DFT results

compound & symmetry & functional & remark & formation energy by the RPA [eV per atom] \\
\hline
NaLaTa2O7 & I-4m2 & the RPA on formation and cohesion (on r2SCAN's orbitals) & - & -3.13 \\
Ti2Zn2In & #65 & the RPA on formation and cohesion (on r2SCAN's orbitals) & from hcp Ti and fcc In & -0.21 \\
TiCoPt & P4/nmm & the RPA on formation and cohesion (on r2SCAN's orbitals) & from hcp Ti and ferromagnetic hcp Co & -0.46 \\
KBi2CuS4 & Cmc21 & the RPA on formation and cohesion (on r2SCAN's orbitals) & - & -0.64 \\
Zr2RhAu3 & #99 & the RPA on formation and cohesion (on r2SCAN's orbitals) & from hcp Zr & -0.66 \\
Zr3NbC4 & #166 & the RPA on formation and cohesion (on r2SCAN's orbitals) & from hcp Zr & -0.94 \\
Fe3Co4Si & #139 & the RPA on formation and cohesion (on r2SCAN's orbitals) & from ferromagnetic hcp Co & -0.19 \\
Mn2NbS6 & #12 & the RPA on formation and cohesion (on r2SCAN's orbitals) & from α-Mn & -0.79 \\